Simulation summary

With r2SCAN, we obtain for Cd2SSe (space group P3m1) an energy relative to the P-4m2 structure of 0.58 meV/atom.